According to hybrid DFT (HSE06), MgZnCdO<sub>3</sub> [P1] (remark: doubtful: it includes the strain energy of another functional's geometry) has an energy of mixing from MgZn2O3 and MgCd2O3 in the Cc structure of 8.192 meV/atom.